{"compound": "Ti2P", "space_group": "P-62m", "system": "r2SCAN structure", "method": "LAK", "product ρλ of resistivity and mean free path (constant mean free path, along a) [×10⁻¹⁶ Ω m²]": 20.4, "product ρλ of resistivity and mean free path (constant mean free path, along c) [×10⁻¹⁶ Ω m²]": 23.9, "product ρλ of resistivity and mean free path (constant mean free path, from the conductivity's mean over directions) [×10⁻¹⁶ Ω m²]": 21.5}
{"compound": "OH- and NH-terminated β-Si3N4(0001) (6.0 OH/nm², 6.0 NH/nm²)", "system": "reaction O-H* + Hf(NMe2)4 → O-Hf(NMe2)3* + HNMe2 (Hf(NMe2)4 = tetrakis(dimethylamido)hafnium) at a full inhibitor layer of bis(dimethylamino)dimethylsilane (bound by SiMe2(NMe2)2 + H* → SiC4H12N* + C2H7N; 2.0 per nm²), less one molecule per cell,, surface cell area 1.50 nm², p = 10 Pa", "method": "transition-state theory on HSE06-D3(BJ)//r²SCAN+rVV10", "remark": "not checked against measurements; an unconfirmed saddle; the slab has a lower form; with estimated vibrations", "log10 of the rate constant of the reaction from the adsorbed state in s⁻¹ (250 °C)": 11.4, "log10 of the reverse rate constant in s⁻¹ (250 °C)": 9.6, "log10 of the reaction probability per collision (250 °C)": 0.0}
{"compound": "neutral V atom interacting with a neutral Pd atom in vacuum", "system": "screened-to-unscreened ratio of the internuclear potential, for the lowest state found", "method": "scalar-relativistic r²SCAN", "remark": "not checked against measurements; r2SCAN's free V atom has a configuration that isn't the lowest in CCSD(T)", "screening function (1.5 Å apart)": 0.000707, "screening function (1.6 Å apart)": 0.000347, "screening function (1.8 Å apart)": -7.46e-05, "screening function (2 Å apart)": -0.000282}
{"compound": "polar orthorhombic (Pca21) HfO2 with 12.5% Ce on the cation sites, the dopants filling adjacent cation planes in turn, normal to the a axis", "system": "crossing pathway (O through the cation planes, via Pbcm), uniform ferroelectric switching in a Hf28Ce4O64 supercell at zero stress", "method": "r²SCAN+rVV10", "remark": "not checked against measurements", "switching barrier [meV per formula unit]": 157.3, "energy of the reversed state relative to the start, with the dopants left in place [meV per formula unit]": 0.0, "spontaneous polarization (half the charge switched along c) [μC/cm²]": 68.7}
{"compound": "Si(100)-(2×1), with one H on each dimer atom", "system": "etch step H2O2(g) → H2O (near the surface, with no covalent bond to it) + O (on a further Si and a further Si), with the surface's Si-Si parted (the first reaction of H2O2 near the Si-Ge back bond of (*Ge)2(*GeH)SiH; Ge in place of three of the site's Si neighbours), 1.18 nm² cell", "method": "r²SCAN+rVV10", "remark": "not checked against measurements", "adsorption energy before reaction (negative if bound) [eV]": -0.30, "reaction energy (from the separated reactants to the product) [eV]": -4.93}
{"compound": "wurtzite AlN containing 33.3 at.% indium relative to total cations", "system": "(0001)-oriented film at -3% biaxial strain, single Al32In16N48 special quasirandom structure", "method": "HSE06 on r²SCAN+rVV10 geometries", "remark": "this method missed its lab check", "calculated band gap (counting any defect levels) [eV]": 3.24}
{"compound": "amorphous Ga2O3", "system": "O atom (neighbours Ga at 1.82 Å (which has 3 O), Ga at 1.87 Å (4 O), Ga at 1.99 Å (5 O); 3.69 Å from the defect) at interstitial H (charge 0; as a hydroxyl; nearest metals Ga at 2.2 Å, Ga at 2.6 Å, Ga at 2.7 Å, Ga at 2.7 Å and Ga at 2.7 Å)", "method": "HSE06 on r²SCAN geometries", "remark": "a learned potential made the glass; this form is never the stable one in HSE06", "net s spin on the atom (in its PAW sphere) [electrons]": 0.007, "net p spin on the atom (in its PAW sphere) [electrons]": 0.048}
{"compound": "Al substituting for Cu at the coincidence interface of Al-terminated θ-CuAl2(001) with Ti(0001)", "system": "a single antisite atom per 1.08 nm², 3:15 in-plane cell ratio, misoriented by 15°, Ti strained 0.1%/-3.6%", "method": "r2SCAN", "remark": "not checked against measurements; an idealized interface, with no sites tried inside the Ti; the partner has distorted; the host has moments that may be an artifact; the interface was relaxed in a higher electronic state; the conductor would break within itself first", "free-surface segregation energy from a substitutional site in bulk CuAl2 (negative if bound) (antisite atom on the Ti fracture surface) [eV]": -0.33}
{"compound": "gas-phase reaction HfCp2Cl2 + SiF(OH)(OSiH3)2 → Hf(OSiF(OSiH3)2)CpCl2 + CpH", "system": "second reactant: a molecular model of a silanol beside a fluoride; surface modeled: silica", "method": "ωB97X-D3(BJ)", "activation entropy at 298 K and 1 bar (from separated reactants, singlet path) [J/(mol K)]": -233.5, "zero-point contribution to the activation enthalpy (from separated reactants, singlet path) [kJ/mol]": -9.0}
{"compound": "c-indium(III) oxide", "system": "copper-on-indium substitution (Cu_In), charge 0, spin 1, on the In site with 6 O at a mean 2.18 Å, about S6 symmetry, nucleus: Cu with 6 O at 2.05 to 2.06 Å, part of the defect and with the most spin", "method": "DD-PBE0 on HSE06 geometries", "remark": "transition-metal guests' couplings missed their lab check; much of the isotropic part may be the PAW potential's error; the orbital term is left out, and may be large", "isotropic ⁶³Cu hyperfine coupling a [MHz]": -294}
{"compound": "clean MgO(100) surface with an adsorbed Cu_4 cluster", "system": "lowest-energy 2D structure, lying flat", "method": "r²SCAN+rVV10", "remark": "the flat form isn't level", "shortest Cu-Cu distance within the cluster [Å]": 2.31, "shortest distance to a surface O atom [Å]": 1.95, "net Bader charge on the cluster [e]": -0.29, "net Hirshfeld spin moment on the cluster [μB]": 0.0, "adhesion energy against the free cluster frozen in this shape (positive if bound) [eV]": 3.04}
{"compound": "MoNiP2", "space_group": "P6_3/mmc", "system": "r²SCAN geometry", "method": "r²SCAN + Boltzmann transport with a constant relaxation time", "remark": "this method missed its lab check on Hall coefficients for a constant mean free path; the mean Hall coefficient's sign depends on the scattering that is assumed", "ordinary weak-field Hall coefficient at 295 K (negative if electron-like) (field along a) [×10⁻¹⁰ m³/C]": 4.65, "ordinary weak-field Hall coefficient at 295 K (negative if electron-like) (field along c) [×10⁻¹⁰ m³/C]": -7.33, "ordinary weak-field Hall coefficient at 295 K (negative if electron-like) (averaged over directions) [×10⁻¹⁰ m³/C]": 0.654}